DFT results

| Crystal | System | Functional | Remark | Reaction energy (final less initial state) [eV] |
|---|---|---|---|---|
| SiO2 on Si0.5Ge0.5(001) strained to Si | Si dangling bond (backed by two Si and one Ge, a centre of the Pb family) near the interface, 0.9 Å into the Si0.5Ge0.5 from interface 1, total charge 0, reaction: Si-H → bare Si + H in a nearby bond | r2SCAN meta-GGA | one path at one site in one model; the products have a lower arrangement; the same calculation in HSE06 missed its lab check | 1.88 |